Computed values

r2SCAN ΔSCF on r2SCAN+rVV10 geometries gives a Si atom (in Br3Si; bonded to 3 Br, and to O of the surface) of reacted SiBr4 (split into Br3Si (on O) and Br (on Hf)) on amorphous HfO2 with 6.7 OH per nm² (coverage 0.84 per nm²) (remark: not checked against measurements; one small patch, and a learned potential made the glass; other products may be lower) a silicon 2p3/2 core-electron binding energy shift (ΔCEBE) from Si bonded to 4 Br in gaseous SiBr₄ of -2.45 eV, an initial-state Si 2p3/2 chemical shift referenced to Si bonded to 4 Br atoms in the free SiBr₄ molecule of -1.82 eV and a final-state contribution to the Si 2p3/2 core-level shift relative to Si bonded to 4 Br in gas-phase SiBr₄ of -0.63 eV.